DD-PBE0 on HSE06 geometries predicts that La on Hf's site next to Nb on Hf's site in monoclinic HfO2 (space group P21/c) (charge +2, spin 1, about C1 symmetry, nucleus: O with 3 Hf at 2.13 to 2.16 Å, 1 O at 2.36 Å and 1 La at 2.37 Å, 2.36 Å from the atom with the most spin) has a Fermi contact hyperfine coupling a<sub>iso</sub> of ¹⁷O of -3.49 MHz, an anisotropic part b of the ¹⁷O hyperfine interaction (A∥ = a<sub>iso</sub> + 2b) of -5.62 MHz and a ∫(ρ↑ − ρ↓) dV over the atom's Voronoi cell of 0.061 electrons.

PBEsol on HSE06 geometries predicts that Rh at an interstitial site in sapphire (Al<sub>2</sub>O<sub>3</sub>) (charge +2, spin 1/2, about Ci symmetry, nucleus: O with 4 Al at 1.88 to 2.08 Å and 1 Rh at 2.16 Å, 2.16 Å from the atom with the most spin, mean of 2 alike) has a Fermi contact hyperfine coupling a<sub>iso</sub> of ¹⁷O of -81.8 MHz, an anisotropic part b of the ¹⁷O hyperfine interaction (A∥ = a<sub>iso</sub> + 2b) of -21.8 MHz, a ¹⁷O nuclear quadrupole coupling e²Qq/h of 1.88 MHz and a ∫(ρ↑ − ρ↓) dV over the atom's Voronoi cell of 0.132 electrons.